clean tungsten (110) surface, reaction nPrCOOH → C4H7O2* + H* (by C-H scission; nPrCOOH = butanoic acid), 1.13 nm² cell, gas at 10 Pa by transition-state theory on r2SCAN+rVV10 (remark: this method missed its lab check on sticking probabilities; assumes that the H is carried off; the adsorbed molecule has a nearly broken bond) → log10 of the net turnover frequency in s⁻¹ at 150 °C, neglecting competing reactions 4.4, log10 of the net turnover frequency in s⁻¹ at 250 °C, neglecting competing reactions 4.4, log10 of the net turnover frequency in s⁻¹ at 350 °C, neglecting competing reactions 4.4, log10 of the net turnover frequency in s⁻¹ at 450 °C, neglecting competing reactions 4.3
amorphous oxide with a metal composition of In:Ga:Zn = 3:1:1, O atom (of a hydroxyl; neighbours In at 2.25 Å (which has 6 O), In at 2.37 Å (6 O); H at 0.968 Å; 0.97 Å from the defect) at interstitial H (charge -1; as a hydroxyl; nearest metals In at 2.7 Å, In at 2.7 Å, In at 3.0 Å, In at 3.3 Å and In at 3.5 Å) by HSE06 on r2SCAN geometries (remark: such values missed their lab check; a learned potential made the glass; it may ionize in a larger cell; metals trap two of the electrons, and in HSE06 such forms are almost never as stable as charge +1; the sign means little, as η is near 1) → ¹⁷O quadrupolar coupling constant C_Q 7.42 MHz, quadrupolar asymmetry parameter η_Q 0.74
bare Co(0001) substrate, ordered monolayer of the alcohol C4H10O (R-OH → RO* + ½ H2, R = butyl), 5.44 molecules per nm², 2 per cell by rev-vdW-DF2 (remark: not checked against measurements; uncertain by about 0.2 μB) → FM slab spin moment difference, coated minus uncoated 0.1 μB per molecule
diamond cubic Si (Fd-3m, no. 227), Sb_{Si}–Au_{Si} pair, net spin 2 μB at charge 0 and 1 μB at charge -1 by DFT-HSE06 (remark: the spin is unsure; such values missed their lab check) → relaxation energy in charge state 0, from the equilibrium geometry of charge state -1 0.17 eV, Huang–Rhys factor for lattice relaxation after the charge-state change -1 → 0, evaluated in charge state 0 12, effective vibrational energy ħΩ of the charge 0 state along the 0/-1 configuration coordinate 13 meV, relaxation energy in charge state -1, from the equilibrium geometry of charge state 0 0.15 eV, Huang–Rhys factor for lattice relaxation after the charge-state change 0 → -1, evaluated in charge state -1 12, effective vibrational energy ħΩ of the charge -1 state along the 0/-1 configuration coordinate 13 meV
CrB4 (Immm, no. 71), r2SCAN structure, axes a < b < c by PBEsol + Boltzmann transport with a constant mean free path (remark: the same calculation in r2SCAN missed its lab check; the lattice has imaginary phonons at 295 K in one or more functionals; so anisotropic that a polycrystal's value can lie far from the mean) → apparent carrier conc. n_Hall at 295 K (from magnitude of avg. R_H) 1.19 ×10²² cm⁻³, carrier Hall mobility normalised to a mean free path of 1 nm at 295 K 1.56 cm2/V·s
gas-phase dissociative ionization e⁻ + AuMe(CO) → AuMe⁺ + CO + 2 e⁻ by B2GP-PLYP-D3(BJ)//ωB97X-D3(BJ) (remark: not checked against measurements) → thermochemical threshold E_th(0 K) 10.96 eV
HfN (Fm-3m, no. 225), vacancy-assisted manganese migration, on Hf's site, paired with a vacancy of Hf by PBEsol on r2SCAN geometries (remark: not checked against measurements; activation energies built on it missed their lab check) → E_m (3D) 3.42 eV, E_saddle,max (solute hops) − E_min (solute–vacancy pair) 1.16 eV
a single Cu adatom at a close-packed step, with Al in every second site of its edge, of Cu(100) by transition-state theory on PBEsol with r2SCAN+rVV10's prefactor (remark: the same calculation in r2SCAN+rVV10 missed its lab check on barriers; the added element's arrangement is assumed) → edge-diffusion jump rate per path along the base of the step at 25 °C 5.4e+06 s⁻¹, edge-diffusion jump rate per path along the base of the step at 100 °C 8e+07 s⁻¹, edge-diffusion jump rate per path along the base of the step at 250 °C 1.7e+09 s⁻¹, edge-diffusion jump rate per path along the base of the step at 400 °C 9.6e+09 s⁻¹
clean ruthenium (0001) surface, reaction RuO4 → RuO3* + O* at a full inhibitor layer of pyridine (bound by pyridine → pyridine*; 2.5 per nm²), 1.57 nm² cell by r2SCAN+rVV10 (remark: an unconfirmed saddle; other bonds change too) → shorter reacting Ru-O distance at the transition state 2.32 angstrom, max of the two reacting Ru-O distances at the TS 2.35 angstrom, distance between the two reacting ruthenium atoms at the transition state 3.01 angstrom
Cl at the Se site of monolayer SnSe in its puckered, phosphorene-type phase (free-standing) by dielectric-dependent range-separated hybrid r2SCAN (remark: depends on the cell's size; the same atoms are lower as another defect; one charge is never the lowest in HSE06 (negative U); such values missed their lab check) → ε(0/−) − E_v 1.24 eV, E_c − ε(0/−) 0.95 eV, (0/-1) charge transition level relative to the vacuum level -3.84 eV
ZnTe (F-43m, no. 216), (110) antiphase boundary, after sliding sideways from the ideal structure, under 3% tensile strain along the plane's normal, counting the work against that constant stress, repeated every 32 Å by DFT-r2SCAN (remark: not checked against measurements) → theoretical narrowing of the energy gap E_g 0.913 eV, ΔE_VBM (E_VBM minus that of the perfect crystal) 0.412 eV, conduction band minimum relative to that of the pristine bulk -0.500 eV
SrTiO3 (perovskite, 8 f.u. cell, 3 Zr in place of Ti), one quasi-random cell, stress-free, space group P1, pseudocubic axes a ≤ b ≤ c by r2SCAN+rVV10 (remark: this method missed its lab check; the cell is polar, so this may be a frozen ferroelectric's response; omits the quantum motion that keeps real SrTiO3 non-polar) → a-axis soft-mode frequency 91 cm-1, b-axis soft-mode frequency 188 cm-1, frequency of the soft mode polarized along c 196 cm-1, relative contribution of the soft mode to the lattice dielectric constant along a 0.11, soft-mode fraction of the ionic dielectric constant along b 0.14, relative contribution of the soft mode to the lattice dielectric constant along c 0.16
HfO2/SiO2 on Si0.5Ge0.5(001) strained to Si, Si atom (bonded to 4 Si at 2.36 to 2.37 Å; 6.0 Å into the Si0.5Ge0.5 from the Si0.5Ge0.5/SiO2 interface at the channel's lower face) in a stack by r2SCAN ΔSCF on HSE06 geometries (remark: atoms' shifts narrowly missed their lab check; one small model of the interface; the alloy is an ordered stand-in; the frozen core made Si's shifts 12% too large in test molecules) → Si 2p core-electron binding energy shift (ΔCEBE), with the Si0.5Ge0.5 interior average set to zero 0.02 eV
β-Si3N4(0001) covered with NH2 (6.0 nm⁻²) and NH (6.0 nm⁻²), band of the less bonded N-H stretch of hydrogen-bonded NH2 bonded to Mo and Si (one mode per cell) at the reacting site after the step Mo(CO)6 → Mo(CO)5* + CO, 1.5 nm² cell by rev-vdW-DF2 (remark: the product may have lower forms) → d_avg of the bonds involved in the stretching mode 1.031 angstrom
Pca2_1 HfO2 (001) slab in vacuum (8 cation layers), polar axis c, with 2 H2O taken up on each face and 1 × (H⁺ taken off on the positive face and H⁺ added on the negative face) per 26 Å² cell by one-shot HSE06 on r2SCAN+rVV10 orbitals and geometries (remark: not checked against measurements; sensitive to the arrangement of H; the k-mesh can miss a band edge) → E_vac − E_CBM(bulk) at the positive polar face 0.64 eV, electron affinity from the bulk CBM at the negative polar surface -0.28 eV
amorphous Al2O3 sandwiched between W(110) electrodes with 6.2 additional O atoms/nm², Al on W's site (in the electrode's outer plane; nearest its centre are Al at 0.0 Å, O at 1.9 Å and W at 2.7 Å) in a stack by PBEsol on r2SCAN geometries (remark: atoms' shifts narrowly missed their lab check; one small model of the interface; the stack has a lower, rebuilt form; includes a wider rearrangement of the stack) → defect-induced W 4f BE shift without final-state effects (mean of 2 atoms 3.1 Å from the defect center) 0.00 eV, defect-induced initial-state O 1s core-level shift for one atom 3.1 Å from the defect center -1.04 eV, defect-induced initial-state W 4f binding-energy shift for one atom 3.2 Å from the defect center (lower-valued of 2 site types at that distance) -0.36 eV, defect-induced initial-state W 4f binding-energy shift for one atom 3.2 Å from the defect center (higher-valued of 2 site types at that distance) 0.07 eV, defect-induced initial-state O 1s core-level shift for one atom 3.3 Å from the defect center -0.02 eV, defect-induced initial-state O 1s core-level shift for one atom 3.9 Å from the defect center -0.01 eV
CCHCHCCHC(C)O_ads on rhodium (211) by RPBE//rev-vdW-DF2 (remark: the same calculation in rev-vdW-DF2 missed its lab check) → ΔE_f (vs. CH4(g), H2O(g), H2(g)) 10.36 eV
aqueous conversion of [Bi(HO2)2(H2O)4]⁺ (roughly octahedral, singlet, ligand bound by 2 O, protonated at O ×2) to [Bi(HO2)2(H2O)5]⁺ (pentagonal bipyramidal, singlet, ligand bound by 2 O, protonated at O ×2), balanced by liquid water; ligand, in any protonation state: peroxide by r2SCAN-D4/SMD//B3LYP-D4 with no outer waters (remark: not checked against measurements) → ΔG° at 25 °C 11.2 kJ/mol
electron-impact ion-pair formation from gas-phase CuCl(PF3) producing CuCl⁻ and PF3⁺ by r2SCAN-D4//ωB97X-D3(BJ) (remark: not checked against measurements) → thermochemical threshold E_th(0 K) 11.44 eV
oxidative addition W(CO)5(g) + SiH2Cl2(g) → WH(SiHCl2)(CO)5(g) by r2SCAN-D4//ωB97X-D3(BJ) (remark: the same calculation in ωB97M-V missed its lab check on transition metals' reaction enthalpies; the bond is only partly broken in the product) → H(products) − H(reactants) at 298 K -85.2 kJ/mol
gas-phase reaction MoF5 + HCl → MoClF4 + HF by ωB97M-V//ωB97X-D3(BJ) (remark: this method missed its lab check on transition metals' reaction enthalpies) → H(products) − H(reactants) at 298 K 1.5 kJ/mol, ΔG of reaction at 100 °C and 1 bar 4.5 kJ/mol, ΔG of reaction at 200 °C and 1 bar 4.9 kJ/mol, ΔG of reaction at 300 °C and 1 bar 5.2 kJ/mol, ΔG of reaction at 400 °C and 1 bar 5.5 kJ/mol
interstitial O in amorphous InGaZnO4 (cooled at 3 K/ps), at a site where it rests at charge 0 as a peroxide ion, with O bonded to Zn at 1.97 Å, Ga at 2.11 Å, In at 2.29 Å, and O bonded to Zn at 2.08 Å, Zn at 2.14 Å by DD-PBE0 (remark: a learned potential made the glass; not checked against measurements, and a related check on crystals missed; a single hole may be bound too weakly; one site in one model; includes a lasting rearrangement of the glass) → E_c − ε(0/−) 1.23 eV, ε(0/−) − E_v 2.30 eV
HF-mediated Ge–Sn bond scission in the GeSn model cluster GeF3-SnH3 in water, 3 further explicit waters, etchant at 1 mol/L, associative path by PBE0-D3(BJ)/SMD//B3LYP-D4 (remark: this method missed its lab check) → Gibbs free energy of activation ΔG‡ at 25 °C for the greatest climb from the reactants or any previously reached minimum 182.9 kJ/mol, log₁₀(k_TST/s⁻¹) per bond (25 °C, [etchant] = 1 M) -19.3
a free-standing (100) film of 5 cation layers cut from cubic (Fm-3m) ZrO2, bare, held to its symmetry by r2SCAN+rVV10 (remark: not checked against measurements; keeps its phase only while its symmetry is held) → mean cation Bader charge Q_B in cation layer 1 from the surface, averaged over the upper and lower faces 2.60 e, mean cation Bader charge Q_B in cation layer 2 from the surface, averaged over the upper and lower faces 2.69 e, mean cation Bader charge Q_B in cation layer 3 from the surface, averaged over the upper and lower faces 2.71 e
H3PO4-induced Si–O scission of Si(NHSiH3)(OSiH3)(OH)-OSiH3 (SiON cluster model) in water, 3 further explicit waters, etchant at 1 mol/L, associative path by ωB97M-V/C-PCM//B3LYP-D4 (remark: this method missed its lab check; the change with temperature is unreliable) → log₁₀(k_TST/s⁻¹) per bond (80 °C, [etchant] = 1 M) 0.8, log₁₀(k_TST/s⁻¹) per bond (160 °C, [etchant] = 1 M) 0.8
α-cristobalite SiO2(101) terminated by 4.9 non-geminal single silanol groups per nm², reaction OH* + CF3COOH → O2CCF3* + H2O (surface group's replacement), 1.63 nm² cell by ωB97M-V//r2SCAN+rVV10 (remark: not checked against measurements; a higher saddle may lie on the way; the saddle covers only a later part of the step) → E_a from the adsorbed state 1.02 eV, apparent activation energy (TS relative to the separated reactants) 0.17 eV, reverse activation energy from the adsorbed products 0.63 eV
gaseous Pt(allyl)2, name: bis(allyl)platinum by B2GP-PLYP-D3(BJ)//ωB97X-D3(BJ) (remark: not checked against measurements; the ion is at best metastable) → adiabatic electron affinity (AEA) for forming the rearranged anion -0.19 eV, anion vertical detachment energy (after anion rearrangement) 0.29 eV
aluminum and tantalum co-doped HfO2, monoclinic P21/c polymorph, 6.25% and 6.25% of cation sites respectively, clamped to the polar phase's (001) plane at 0% biaxial strain, in its own lowest orientation, one quasi-random Hf28Al2Ta2O64 cell by DFT-r2SCAN (remark: not checked against measurements) → shortest cell edge in the pseudocubic setting 4.991 angstrom, middle pseudocubic lattice parameter 5.247 angstrom, max(a_pc, b_pc, c_pc) 5.256 angstrom
ZnCl2 on hydroxylated β-Ga2O3(010) (5.8 terminal and 5.8 bridging OH per nm²), coverage 0.73 per nm², intact by rev-vdW-DF2//r2SCAN+rVV10 (remark: not checked against measurements; partly dissociated, with a bond stretched by over 18%) → electronic adsorption energy ΔE_ads, exothermic negative -1.57 eV
S replacing Si at the (101) twin boundary in NiSi with the MnP structure, one solute atom per 1.01 nm² by DFT-PBEsol (remark: not checked against measurements; the fracture surfaces are metastable) → change in Griffith work of interfacial separation per solute atom (Rice-Wang, negative if embrittling), solute kept at the site where cleavage finds it -1.33 eV
hydroxyl-terminated α-Al2O3(0001) (15.3 μ-OH/nm²), band of the bend of OH bonded to two Al and Hf (the higher in wavenumber of 2 such; 2 modes per cell) at the reacting site after the step O-HfCl3* + H2O → O-HfCl2(OH)* + HCl (earlier: HfCl4 binds at O-H and loses Cl as HCl), 1.4 nm² cell by DFT-PBEsol (remark: not checked against measurements; the product may have lower forms; rough, from few k-points) → per-cell infrared absorption intensity summed over x and y in the surface plane 200 km/mol
bond scission of adsorbed CH2C(O)O that gives CHC(O)O* and H* on iridium (111) by rev-vdW-DF2 (remark: not checked against measurements) → reaction energy with each species adsorbed separately 0.13 eV